Simulation summary

When a Ga atom (bonded to 5 O; 2.90 Å from the defect) at interstitial H (charge -1; as a hydroxyl; nearest metals Ga at 2.4 Å, Ga at 2.5 Å, Ga at 2.6 Å, Ga at 2.6 Å and Ga at 2.9 Å) in amorphous ternary oxide containing gallium and zinc in a mole ratio of 5 to 1 is calculated with DFT-r2SCAN (remark: such values missed their lab check; a learned potential made the glass; metals trap two of the electrons; includes a lasting rearrangement of the glass), the ⁷¹Ga quadrupole coupling constant (C_Q) is 13.3 MHz and the η (EFG) is 0.61.